Simulation summary

[transition-state theory on ωB97M-V//r2SCAN+rVV10] a-SiO2 with a surface OH coverage of 4.1 per nm², reaction O-[C3H9Si]* + Hf(OtBu)4 → O-Hf(OtBu)3* + [C3H9Si]OtBu (Hf(OtBu)4 = tetrakis(tert-butoxo)hafnium) at a full inhibitor layer of (dimethylamino)trimethylsilane (bound by SiMe3(NMe2) + H* → SiC3H9* + C2H7N; 2.8 per nm²), less one molecule per cell,, A = 1.45 nm², P = 10 Pa (remark: not checked against measurements; one patch of a glass that a learned potential made; the slab has a lower form; with estimated vibrations): log k (base 10, k in s⁻¹) for the surface reaction from the adsorbed state at 250 °C = -15.8
[transition-state theory on HSE06-D3(BJ)//r2SCAN+rVV10] non-crystalline Si3N4 with 4.3 surface NH2 and 4.3 surface NH per square nanometer, reaction N-H* + Hf(MeCp)2Me2 → N-Hf(MeCp)2Me* + CH4 (Hf(MeCp)2Me2 = dimethylbis(methylcyclopentadienyl)hafnium) at a full inhibitor layer of acetylacetone (enol) (bound by Hacac + NH2* → C5H7O2* + NH3; 3.4 per nm²), A = 1.16 nm², P = 10 Pa (remark: not checked against measurements; from a constrained structure, not a true saddle; its edge-sharing tetrahedra may be unusually reactive; one patch of a glass that a learned potential made; the slab has a lower form; with estimated vibrations): log k (base 10, k in s⁻¹) for the surface reaction from the adsorbed state at 250 °C = -71.4